With r2SCAN+rVV10 shifted to the HSE06 gap, we obtain for C18H16Cl2 (P-1) a refractive index in the long-wavelength limit of 1.84, a high-frequency dielectric constant of 3.37, a refractive index n (λ = 589 nm) of 1.90, a Δn(λ → ∞) of 0.333, a birefringence (λ = 589 nm) of 0.409 and an Abbe number of 18. With r2SCAN+U shifted to the HSE06 gap, we obtain for Bi₂ScCrO₆ (P2₁/c) a refractive index in the long-wavelength limit of 2.45, a high-frequency dielectric constant of 6.01, a refractive index n (λ = 589 nm) of 2.55, a Δn(λ → ∞) of 0.035, a birefringence (λ = 589 nm) of 0.038 and an Abbe number of 19. Calculations on C₄H₁₆Br₆N₂Sn (Pnnm) with r2SCAN+rVV10 shifted to the HSE06 gap yield a refractive index in the long-wavelength limit of 1.76, a high-frequency dielectric constant of 3.11, a refractive index n (λ = 589 nm) of 1.81, a Δn(λ → ∞) of 0.027, a birefringence (λ = 589 nm) of 0.042 and an Abbe number of 20. Calculations on RbCo₂ScBr₈ (C2/m) with r2SCAN+U+rVV10 shifted to the HSE06 gap yield a refractive index in the long-wavelength limit of 1.86, a high-frequency dielectric constant of 3.47, a refractive index n (λ = 589 nm) of 1.92, a Δn(λ → ∞) of 0.035, a birefringence (λ = 589 nm) of 0.040 and an Abbe number of 20. With r2SCAN+rVV10 shifted to the HSE06 gap, we obtain for SrCuScTe₂Se (Cmcm) a refractive index in the long-wavelength limit of 2.96, a high-frequency dielectric constant of 8.74, a refractive index n (λ = 589 nm) of 3.43, a Δn(λ → ∞) of 0.120, a birefringence (λ = 589 nm) of 0.095 and a photon energy hν at the 1 per micron onset of direct absorption of 1.54 eV. With r2SCAN+rVV10 shifted to the HSE06 gap, we obtain for C₁₈H₃₀CoN₈O₁₀ (P1̄) a refractive index in the long-wavelength limit of 1.71, a high-frequency dielectric constant of 2.91, a refractive index n (λ = 589 nm) of 1.75, a Δn(λ → ∞) of 0.410, a birefringence (λ = 589 nm) of 0.471 and an Abbe number of 23. Calculations on Na2O2·8H2O (C2/c) with r2SCAN+rVV10 shifted to the HSE06 gap yield a refractive index in the long-wavelength limit of 1.47, a high-frequency dielectric constant of 2.15, a refractive index n (λ = 589 nm) of 1.48, a Δn(λ → ∞) of 0.016, a birefringence (λ = 589 nm) of 0.016 and an Abbe number of 75. With r2SCAN shifted to the HSE06 gap, we obtain for SrCuV₂O₇ (Pnma) a refractive index in the long-wavelength limit of 1.98, a high-frequency dielectric constant of 3.93, a refractive index n (λ = 589 nm) of 2.03, a Δn(λ → ∞) of 0.113, a birefringence (λ = 589 nm) of 0.115 and an Abbe number of 31. Calculations on RbLa₂Ti₂TaO₁₀ (P4mm) with r2SCAN shifted to the HSE06 gap yield a refractive index in the long-wavelength limit of 2.04, a high-frequency dielectric constant of 4.16, a refractive index n (λ = 589 nm) of 2.09, a Δn(λ → ∞) of 0.063, a birefringence (λ = 589 nm) of 0.062 and an Abbe number of 31. Calculations on BaCeV₂O₈ (P3̄m1) with r2SCAN shifted to the HSE06 gap yield a refractive index in the long-wavelength limit of 1.93, a high-frequency dielectric constant of 3.74, a refractive index n (λ = 589 nm) of 2.00, a Δn(λ → ∞) of 0.082, a birefringence (λ = 589 nm) of 0.080 and an Abbe number of 19. With r2SCAN+U+rVV10 shifted to the HSE06 gap, we obtain for CoI₂·2H₂O (P1̄) a refractive index in the long-wavelength limit of 1.92, a high-frequency dielectric constant of 3.68, a refractive index n (λ = 589 nm) of 1.98, a Δn(λ → ∞) of 0.152, a birefringence (λ = 589 nm) of 0.183 and an Abbe number of 20. With r2SCAN shifted to the HSE06 gap, we obtain for Bi₂TiO₅ (Cmc2₁) a refractive index in the long-wavelength limit of 2.21, a high-frequency dielectric constant of 4.89, a refractive index n (λ = 589 nm) of 2.29, a Δn(λ → ∞) of 0.023, a birefringence (λ = 589 nm) of 0.031 and an Abbe number of 23. Calculations on CoMnCrO₄ (P4₁22) with r2SCAN+U shifted to the HSE06 gap yield a refractive index in the long-wavelength limit of 2.24, a high-frequency dielectric constant of 5.01, a refractive index n (λ = 589 nm) of 2.34, a Δn(λ → ∞) of 0.002, a birefringence (λ = 589 nm) of 0.003 and an Abbe number of 15. Calculations on LiTaO₂F₂ (P2₁/c) with r2SCAN shifted to the HSE06 gap yield a refractive index in the long-wavelength limit of 1.83, a high-frequency dielectric constant of 3.33, a refractive index n (λ = 589 nm) of 1.86, a Δn(λ → ∞) of 0.145, a birefringence (λ = 589 nm) of 0.161 and an Abbe number of 37. Calculations on C24H32CuN4O6 (P-1) with r2SCAN+rVV10 shifted to the HSE06 gap yield a refractive index in the long-wavelength limit of 1.67, a high-frequency dielectric constant of 2.79, a refractive index n (λ = 589 nm) of 1.70, a Δn(λ → ∞) of 0.250, a birefringence (λ = 589 nm) of 0.272 and an Abbe number of 35. Calculations on Li₂(BH₄)(NH₂) (R3̄) with r2SCAN shifted to the HSE06 gap yield a refractive index in the long-wavelength limit of 1.53, a high-frequency dielectric constant of 2.34, a refractive index n (λ = 589 nm) of 1.55, a Δn(λ → ∞) of 0.004, a birefringence (λ = 589 nm) of 0.004 and an Abbe number of 49. Calculations on SrEu(CN₂)Cl₂ (Cm) with r2SCAN shifted to the HSE06 gap yield a refractive index in the long-wavelength limit of 1.79, a high-frequency dielectric constant of 3.20, a refractive index n (λ = 589 nm) of 1.83, a Δn(λ → ∞) of 0.218, a birefringence (λ = 589 nm) of 0.236 and an Abbe number of 22. With r2SCAN+rVV10 shifted to the HSE06 gap, we obtain for La2Br5 (P21/m) a refractive index in the long-wavelength limit of 2.30, a high-frequency dielectric constant of 5.28, a refractive index n (λ = 589 nm) of 1.98, a Δn(λ → ∞) of 0.298, a birefringence (λ = 589 nm) of 0.114 and a photon energy hν at the 1 per micron onset of direct absorption of 1.18 eV. Calculations on Cs₈Fe₂O₇ (P2₁/c) with r2SCAN+U shifted to the HSE06 gap yield a refractive index in the long-wavelength limit of 1.87, a high-frequency dielectric constant of 3.51, a refractive index n (λ = 589 nm) of 1.93, a Δn(λ → ∞) of 0.030, a birefringence (λ = 589 nm) of 0.039 and an Abbe number of 19. With r2SCAN+rVV10 shifted to the HSE06 gap, we obtain for MgZnSe₂ (Cm) a refractive index in the long-wavelength limit of 2.27, a high-frequency dielectric constant of 5.15, a refractive index n (λ = 589 nm) of 2.38, a Δn(λ → ∞) of 0.014, a birefringence (λ = 589 nm) of 0.020 and an Abbe number of 14. With r2SCAN shifted to the HSE06 gap, we obtain for BaCaCuF₇ (P2₁/c) a refractive index in the long-wavelength limit of 1.60, a high-frequency dielectric constant of 2.56, a refractive index n (λ = 589 nm) of 1.63, a Δn(λ → ∞) of 0.034, a birefringence (λ = 589 nm) of 0.040 and an Abbe number of 24. Calculations on HfSnCl6 (P-31c) with r2SCAN+rVV10 shifted to the HSE06 gap yield a refractive index in the long-wavelength limit of 1.97, a high-frequency dielectric constant of 3.88, a refractive index n (λ = 589 nm) of 2.05, a Δn(λ → ∞) of 0.125, a birefringence (λ = 589 nm) of 0.158 and an Abbe number of 17. With r2SCAN+rVV10 shifted to the HSE06 gap, we obtain for C₁₆H₂₀INO₂ (P1̄) a refractive index in the long-wavelength limit of 1.94, a high-frequency dielectric constant of 3.75, a refractive index n (λ = 589 nm) of 2.18, a Δn(λ → ∞) of 0.678, a birefringence (λ = 589 nm) of 1.147 and a photon energy hν at the 1 per micron onset of direct absorption of 2.67 eV. Calculations on CaLa₂Se₄ (Fd3̄m) with r2SCAN+rVV10 shifted to the HSE06 gap yield a refractive index in the long-wavelength limit of 2.28, a high-frequency dielectric constant of 5.19, a refractive index n (λ = 589 nm) of 2.43, an Abbe number of 11, a photon energy hν at the 1 per micron onset of direct absorption of 3.23 eV and a calculated excess of the optical onset over the energy gap of 0.18 eV. Calculations on C₈H₁₄ClN₃O₄S (P2₁) with r2SCAN+rVV10 shifted to the HSE06 gap yield a refractive index in the long-wavelength limit of 1.71, a high-frequency dielectric constant of 2.91, a refractive index n (λ = 589 nm) of 1.74, a Δn(λ → ∞) of 0.040, a birefringence (λ = 589 nm) of 0.031 and an Abbe number of 30. With r2SCAN shifted to the HSE06 gap, we obtain for Sr3B2N4 (Immm) a refractive index in the long-wavelength limit of 1.99, a high-frequency dielectric constant of 3.96, a refractive index n (λ = 589 nm) of 2.05, a Δn(λ → ∞) of 0.261, a birefringence (λ = 589 nm) of 0.309 and a photon energy hν at the 1 per micron onset of direct absorption of 3.09 eV. Calculations on Mg₂ZnIrO₆ (R3) with r2SCAN shifted to the HSE06 gap yield a refractive index in the long-wavelength limit of 2.57, a high-frequency dielectric constant of 6.58, a refractive index n (λ = 589 nm) of 3.47, a Δn(λ → ∞) of 0.108, a birefringence (λ = 589 nm) of 0.510 and a photon energy hν at the 1 per micron onset of direct absorption of 2.02 eV. Calculations on K₄PaTa₃O₁₂ (Im3̄m) with r2SCAN shifted to the HSE06 gap yield a refractive index in the long-wavelength limit of 2.06, a high-frequency dielectric constant of 4.25, a refractive index n (λ = 589 nm) of 2.12, an Abbe number of 25, a photon energy hν at the 1 per micron onset of direct absorption of 4.41 eV and a calculated excess of the optical onset over the energy gap of 0.27 eV. With r2SCAN+rVV10 shifted to the HSE06 gap, we obtain for C₃H₁₂NNaO₈P₂ (P1̄) a refractive index in the long-wavelength limit of 1.57, a high-frequency dielectric constant of 2.47, a refractive index n (λ = 589 nm) of 1.58, a Δn(λ → ∞) of 0.014, a birefringence (λ = 589 nm) of 0.013 and an Abbe number of 73. Calculations on Sr₄BiI₅ (C2/m) with r2SCAN shifted to the HSE06 gap with spin–orbit coupling yield a refractive index in the long-wavelength limit of 2.12, a high-frequency dielectric constant of 4.49, a refractive index n (λ = 589 nm) of 2.30, a Δn(λ → ∞) of 0.047, a birefringence (λ = 589 nm) of 0.044 and a photon energy hν at the 1 per micron onset of direct absorption of 1.76 eV. Calculations on Ba4PbCl10 (R-3m) with r2SCAN+rVV10 shifted to the HSE06 gap yield a refractive index in the long-wavelength limit of 1.79, a high-frequency dielectric constant of 3.20, a refractive index n (λ = 589 nm) of 1.82, a Δn(λ → ∞) of 0.000, a birefringence (λ = 589 nm) of 0.001 and an Abbe number of 34. Calculations on Pb2Te3 (C2/c) with r2SCAN shifted to the HSE06 gap with spin–orbit coupling yield a refractive index in the long-wavelength limit of 4.76, a high-frequency dielectric constant of 22.6, a refractive index n (λ = 589 nm) of 4.49, a Δn(λ → ∞) of 0.530, a birefringence (λ = 589 nm) of 0.593 and a photon energy hν at the 1 per micron onset of direct absorption of 0.60 eV.